Calculated properties

According to optB88-vdW on rev-vdW-DF2 geometries, an ordered monolayer of the phosphonic acid C10H6F17O3P (R-PO(OH)2 → RPO3H* + H*, R = 1H,1H,2H,2H-perfluorodecyl, H* on a surface anion) on pristine m-WO3(001) (1.84 molecules per nm², 1 per cell) (remark: this kind of calculation missed its lab check; such changes were mostly too negative; protons moved, so the layer isn't quite the equation's product) has a vacuum level shift ΔE_vac on coating, excluding band bending of -0.63 eV.
According to r2SCAN+rVV10 on rev-vdW-DF2 geometries, an ordered monolayer of the phosphonic acid C8H19O3P (R-PO(OH)2 → RPO3H* + ½ H2, R = octyl) on bare W(110) (3.54 molecules per nm², 1 per cell) (remark: this kind of calculation missed its lab check; such changes were mostly too negative) has a ΔΦ of -2.30 eV.
At the rev-vdW-DF2 level, an ordered monolayer of the carboxylic acid C9H18O2 (R-COOH → RCOO* + ½ H2, R = octyl) on bare Ru(0001) surface (3.97 molecules per nm², 1 per cell) (remark: this kind of calculation missed its lab check; such changes were mostly too negative) shows a ΔΦ of -1.60 eV.
At the r2SCAN+rVV10 on rev-vdW-DF2 geometries level, an ordered monolayer of the aminosilane C15H35NSi (O-H* + R-SiMe2(NMe2) → O-SiMe2R* + HNMe2, R = undecyl) on hydroxylated α-Al2O3(0001), with 15.3 bridging OH per nm² (3.41 molecules per nm², 2 per cell) (remark: this kind of calculation missed its lab check; such changes were mostly too negative) shows a vacuum level shift ΔE_vac on coating, excluding band bending of 0.51 eV.
According to optB88-vdW on rev-vdW-DF2 geometries, an ordered monolayer of the phosphonic acid C2H7O3P (R-PO(OH)2 → RPO3H* + ½ H2, R = ethyl) on bare Cu(111) surface (5.21 molecules per nm², 2 per cell) (remark: this kind of calculation missed its lab check; such changes were mostly too negative; noisy by about 0.05 eV) has a ΔΦ of -1.18 eV.
According to rev-vdW-DF2, an ordered monolayer of the phosphonic acid C10H6F17O3P (R-PO(OH)2 → RPO3H* + H*, R = 1H,1H,2H,2H-perfluorodecyl, H* on a surface anion) on bare (101)-oriented anatase TiO2 substrate (3.45 molecules per nm², 2 per cell) (remark: this kind of calculation missed its lab check; such changes were mostly too negative) has a vacuum level shift ΔE_vac on coating, excluding band bending of 0.38 eV.
At the BEEF-vdW on rev-vdW-DF2 geometries level, an ordered monolayer of the carboxylic acid C5H10O2 (R-COOH → RCOO* + H*, R = butyl, H* on a surface anion) on pristine m-HfO2(001) (2.53 molecules per nm², 2 per cell) (remark: this kind of calculation missed its lab check; such changes were mostly too negative; includes a rearrangement of the surface) shows a vacuum level shift ΔE_vac on coating, excluding band bending of -1.64 eV.
According to r2SCAN+rVV10 on rev-vdW-DF2 geometries, an ordered monolayer of the phosphonic acid C12H27O3P (R-PO(OH)2 → RPO3* + H2, R = dodecyl) on bare Mo(110) surface (4.77 molecules per nm², 1 per cell) (remark: this kind of calculation missed its lab check; such changes were mostly too negative) has a ΔΦ of -1.28 eV.
At the rev-vdW-DF2 level, an ordered monolayer of the silanetriol C2H8O3Si (O-H* + R-Si(OH)3 → O-Si(OH)2R* + H2O, R = ethyl) on α-quartz SiO2(0001) with 9.7 geminal silanols per nm² (4.87 molecules per nm², 1 per cell) (remark: this kind of calculation missed its lab check; such changes were mostly too negative; the silanes aren't cross-linked) shows a vacuum level shift ΔE_vac on coating, excluding band bending of -0.98 eV.
At the BEEF-vdW on rev-vdW-DF2 geometries level, an ordered monolayer of the alcohol C4H10O (R-OH → RO* + H*, R = butyl, H* on a surface anion) on uncoated Cu2O(111) substrate (3.23 molecules per nm², 1 per cell) (remark: this kind of calculation missed its lab check; such changes were mostly too negative; a non-stoichiometric surface may be more stable; protons moved, so the layer isn't quite the equation's product; includes a rearrangement of the surface) shows a vacuum level shift ΔE_vac on coating, excluding band bending of -1.84 eV.
At the rev-vdW-DF2 level, an ordered monolayer of the silanetriol C8H20O3Si (O-H* + R-Si(OH)3 → O-Si(OH)2R* + H2O, R = octyl) on β-Si3N4(0001) surface with 6.0 OH/nm² and 6.0 NH/nm² (2 molecules per nm², 1 per cell) (remark: this kind of calculation missed its lab check; such changes were mostly too negative; the silanes aren't cross-linked) shows a vacuum level shift ΔE_vac on coating, excluding band bending of -0.81 eV.
At the rev-vdW-DF2 level, an ordered monolayer of the thiol C4H10S (R-SH → RS* + ½ H2, R = butyl) on bare Rh(111) surface (4.6 molecules per nm², 2 per cell) (remark: this kind of calculation missed its lab check; such changes were mostly too negative) shows a ΔΦ of -1.74 eV.